We ran DFT (r2SCAN) on BaAu3In2 (Cmcm) and found that its states at the Fermi level per eV per atom of its element (Ba 5d) is 0.62, its states at the Fermi level per eV per atom of its element (Au 5d) is 0.093, its states at the Fermi level per eV per atom of its element (In 5s) is 0.071 and its states at the Fermi level per eV per atom of its element (In 5p) is 0.67.